DFT results

InGaZnO4 in P2/m, Al on Ga's site next to interstitial O, with its cations ordered, in its lowest form at each charge by r²SCAN (remark: not checked against measurements) -> charge-state +2 relaxation volume, Fermi level pinned to the valence band edge 13.1 Å3, relaxation volume in charge state +2 with the Fermi level at the conduction band minimum 19.4 Å3, change in formation energy per unit tensile biaxial strain in the (001) plane for charge state +2 with the Fermi level at the valence band maximum 45 meV/%, strain coefficient of the formation energy for uniaxial stress along [100], tension positive, charge state q = +2, EF = VBM -79 meV/%
gaseous Ir(O2CH), name: (formato)iridium by PBE0-D3(BJ)//ωB97X-D3(BJ) (remark: not checked against measurements; a ground state's spin is unsure) -> ionization energy without geometry relaxation 8.57 eV, ionization energy (adiabatic) 8.04 eV, vertical first electron affinity 1.40 eV, adiabatic EA with rearrangement of the anion 2.01 eV, vertical detachment energy of the rearranged anion 2.30 eV
fluorinated β-Ga2O3(010) with 11.6 F/nm², top Ga atom (originally bonded to 3 F and 2 O) carrying 1 I (the surface has 1 F fewer), 1.37 nm² cell by r2SCAN+rVV10 (remark: the surface is metastable, as it has a lower form) -> Bader partial charge on the gallium atom 1.89 e, outward shift of the Ga atom 0.06 Å, shortest bond length between the Ga atom and the surface 1.84 Å, no. of Ga-surface bonds left 4
polar orthorhombic (Pca21) ZrO2 with Dy on 6.25% of the cation sites and compensating vacancies on 1.56% of the O sites, stress-free, one quasi-random Zr30Dy2O63 cell, uniform polarization reversal with oxygen crossing the cation planes, through Pbcm by r2SCAN+rVV10 (remark: 4f levels left out) -> transition-state cell volume normalized per cation site 33.48 Å3, calculated bandgap energy (at the transition state) 3.61 eV
GaN(0001), with OH on three in four of the top Ga atoms and H2O on the rest, reaction O-H* + HfCl4 → O-HfCl3* + HCl (first ligand exchange), 1.05 nm² cell by r2SCAN+rVV10 (remark: this method missed its lab check on barriers; other bonds change too; the polar slab has an unscreened field) -> Ea (relative to the adsorbed state) 1.19 eV, ETS − E(separated reactants) -1.06 eV, reverse barrier from the adsorbed products 0.69 eV
gaseous imidazole, N atom (bonded to 2 C), isolated molecule by RPBE ΔSCF on r2SCAN+rVV10 geometries -> vacuum-referenced N 1s core-level binding energy calibrated against one experimental peak 404.25 eV, ΔBE(N 1s) vs. gas-phase NH3 (reference N bonded to 3 H) -1.27 eV
the gas-phase dissociative ionization e⁻ + Co(CO)(NO)(SMe2) → Co(NO)(SMe2)⁺ + CO + 2 e⁻ by PBE0-D3(BJ)//ωB97X-D3(BJ) (remark: not checked against measurements; a ground state's spin is unsure) -> thermodynamic threshold (T = 0 K) 7.69 eV
β-Si3N4, O–C complex (O_i–C_N), charge 0, spin 1/2, on the N site with 3 Si at a mean 1.74 Å, about Cs symmetry, nucleus: N with 3 Si at 1.72 to 1.74 Å, 4.01 Å from the atom with the most spin, mean of 2 alike by HSE -> isotropic part of the nitrogen-14 hyperfine tensor 1.11 MHz, b(¹⁴N) in A∥ = a + 2b 0.84 MHz, ¹⁴N nuclear quadrupole coupling constant -2.26 MHz, nuclear quadrupole coupling asymmetry η 0.06, spin-up minus spin-down electron count in the atom's Voronoi cell 0.013 electrons, s-projected spin magnetization within the atom's PAW sphere 0.001 electrons
clean Cu2O(111) surface, ordered monolayer of the phosphonic acid C12H24F3O3P (R-PO(OH)2 → RPO3H* + H*, R = 12,12,12-trifluorododecyl, H* on a surface anion), 2.15 molecules per nm², 2 per cell by optB88-vdW on rev-vdW-DF2 geometries (remark: this kind of calculation missed its lab check; such changes were mostly too negative; a non-stoichiometric surface may be more stable; a proton has passed between the heads, so the equation gives their average form; includes a rearrangement of the surface) -> ΔWF upon coating (vacuum-level offset, band bending not included) -0.20 eV
Si solute at the Cu Σ5(210)[001] STGB (fcc), substituting for Cu, 1.17 solute atoms per nm² by LAK + Landauer transport (remark: the same calculation in r2SCAN missed its lab check on pure metals' clean boundaries; may not be converged) -> excess specific resistance relative to the clean boundary 0.054 fΩ m², specific resistance (resistance × area) 0.199 fΩ m², average probability of electron reflection 18.7 %, area-normalised Landauer conductance, G/A 0.9386 ×10¹⁵ S/m²
amorphous multicomponent oxide with In, Ga and Zn cations in a mole ratio of 1:2:1, interstitial H (charge 0; as unbonded H; nearest metals Zn at 2.3 Å, Ga at 2.5 Å, Zn at 2.7 Å, Ga at 2.7 Å and In at 2.7 Å) by HSE06 on r2SCAN geometries (remark: not checked against measurements; a learned potential made the glass; this form is never the stable one in HSE06) -> rms width of the whole ESR spectrum from In, Ga and H hyperfine coupling 27.2 mT, rms width of the whole ESR spectrum from In, Ga and H hyperfine coupling with the dominant nucleus omitted 15.2 mT, unpaired-spin participation ratio relative to the cell size (about 170 atoms) 0.018
the aqueous cleavage of the Si-Si bond of SiH3-SiH3 (a cluster model of silicon) by HF2⁻ with NH4⁺, 3 further explicit waters, etchant at 1 mol/L, its parts already together, an alternative to the lowest path found, direct path with no adduct by DLPNO-CCSD(T)/CBS//B3LYP-D4 plus ωB97M-V/SMD solvation (remark: this method missed its lab check) -> Gibbs free energy barrier at 25 °C (largest rise from the reactants or any preceding minimum) 111.9 kJ mol⁻¹